First-principles data

Q: What does rev-vdW-DF2//r2SCAN+rVV10 give for the ligand transfer F* + Zn(C2H5)2 → C2H5* + ZnF(C2H5), which hands C2H5 to a top Ga atom (originally bonded to 3 F and 2 O) on fluorinated β-Ga2O3(010), with 11.6 F per nm² (1.37 nm² cell) (remark: not checked against measurements; the surface is metastable, as it has a lower form)?
A: The reaction energy with products still adsorbed, relative to the separated reactants is -1.62 eV and the E_rxn for the most stable form of the surface found, isolated reactants to isolated products is -0.53 eV.